Calculated properties

At the GGA-PBEsol level, SnGe2SiO8 (C2/m) shows a CBM effective mass of 0.26 m₀. At the GGA-PBE level, Ca2Sc2O5 (Ima2, #46) shows a CBM effective mass of 0.61 m₀. According to r²SCAN+D4, tellurium dibromide (P4_2/mnm, #136) has a CBM effective mass of 0.48 m₀. According to mBJ, PZT 50/50 (R3m, #160) (-0.5% biaxial strain in the (0001) plane) has a CBM effective mass of 1.75 m₀. According to r²SCAN, BaHfSi3O9 (P-6c2, #188) (+1.6% biaxial strain in the (0001) plane) has a CBM effective mass of 0.65 m₀. At the revPBE level, wurtzite boron nitride (+1.2% uniaxial strain along [1-100]) shows a CBM effective mass of 0.43 m₀. At the GGA-PBEsol level, M'-lutetium tantalate (-1% uniaxial strain along [010]) shows a CBM effective mass of 1.86 m₀. According to GGA-PBEsol, AgLi3H8N4 (I-4, #82) has a CBM effective mass of 0.52 m₀. According to GLLB-SC, tantalum pentoxide (Pmmn, #59) has a CBM effective mass of 0.56 m₀. According to GGA-PBEsol, InGa2AlO6 (R3, #146) (-2% uniaxial strain along [11-20]) has a CBM effective mass of 0.25 m₀. At the GGA-PBEsol level, elpasolite CLYC (+2% uniaxial strain along [110], other dimensions held) shows a CBM effective mass of 1.29 m₀. According to r²SCAN, lithium hexafluoroarsenate (R-3, #148) has a CBM effective mass of 0.98 m₀.